Simulation summary

Sr3CaTi4O12 (space group C2) was studied in r2SCAN shifted to the HSE06 gap, where its refractive index for 589 nm light polarised parallel to the b-axis equals 2.30, its refractive index at 589 nm at 41° to the c axis equals 2.31 and its refractive index at 589 nm in a direction 22° from the a axis equals 2.31.